First-principles data

With MS-PBEl, we obtain for Cr1 S6 V2 (space group C2/m, No. 12) (remark: doubtful) a density of states within about 0.2 eV of the Fermi level of 0.397 states/eV per atom.

Calculations on Co5Ag3 (space group Pmm2) with r2SCAN meta-GGA yield a density of states within about 0.2 eV of the Fermi level of 0.727 states/eV per atom, a spin polarisation near the Fermi level of -65.29 % and a largest spin moment on one atom of 1.998 μB.

Calculations on S1 Sn5 Te4 (space group Imm2, No. 44) (in the Ge5STe4 lattice) with r2SCAN meta-GGA yield a density of states within about 0.2 eV of the Fermi level of 0.156 states/eV per atom.

Calculations on Nb1 Ru3 Ti1 V1 (space group P4mm, No. 99) with MN15-L yield a density of states within about 0.2 eV of the Fermi level of 0.821 states/eV per atom.

With r2SCAN-L, we obtain for Sc3CoPt2 (space group P4/mmm) (at 4 GPa) a density of states within about 0.2 eV of the Fermi level of 0.465 states/eV per atom and a spin polarisation near the Fermi level of 12.57 %.

Calculations on Pt1 Rh1 W6 (space group P4/mmm, No. 123) with r2SCAN+rVV10 yield a density of states within about 0.2 eV of the Fermi level of 0.845 states/eV per atom.

Calculations on N4 Sc3 Ti2 (space group R-3m, No. 166) (in the Sc3Zr2N4 lattice) with r2SCAN meta-GGA yield a density of states within about 0.2 eV of the Fermi level of 0.427 states/eV per atom.

Calculations on Ga1 Hf1 Ni1 (space group P-62m, No. 189) (+1% [0001] uniaxial strain) with SCAN yield a density of states within about 0.2 eV of the Fermi level of 0.309 states/eV per atom.

Calculations on As1 Bi1 La2 (space group P4/mmm, No. 123) (in the Y2AsBi lattice) with r2SCAN meta-GGA yield a density of states within about 0.2 eV of the Fermi level of 0.087 states/eV per atom, a shear modulus (Hill average) of 45.77 GPa, a Young's modulus (Hill average) of 120.7 GPa, an elastic constant C11 of 171.0 GPa, an elastic constant C12 of 129.3 GPa and an elastic constant C13 of 30.74 GPa.

Calculations on Cd1 Hg2 O4 Zn1 (space group Cmmm, No. 65) with DFT (PBEsol) yield a density of states within about 0.2 eV of the Fermi level of 0.169 states/eV per atom.

Calculations on La2Sc4Bi2S (space group Cm) with DFT (PBEsol) yield a density of states within about 0.2 eV of the Fermi level of 1.045 states/eV per atom.

Calculations on Ni1 Ru3 (space group P4/mmm, No. 123) with r2SCAN meta-GGA yield a density of states within about 0.2 eV of the Fermi level of 1.309 states/eV per atom and a mean Fermi velocity of 3.972 10⁵ m/s.

With OFR2, we obtain for Na1 O4 U1 (space group R-3m, No. 166) a density of states within about 0.2 eV of the Fermi level of 0.404 states/eV per atom.

With DFT-LDA, we obtain for Ge2 Ni1 Ru2 (space group P4/mbm, No. 127) (pressure: 5 GPa) a density of states within about 0.2 eV of the Fermi level of 0.811 states/eV per atom.

Calculations on Lu3NiGa2Al3 (space group P-62m) with OFR2 yield a density of states within about 0.2 eV of the Fermi level of 0.264 states/eV per atom.

With AM05, we obtain for La3 N2 Sn1 (space group I4/mmm, No. 139) (pressure: 1 GPa) a density of states within about 0.2 eV of the Fermi level of 0.553 states/eV per atom.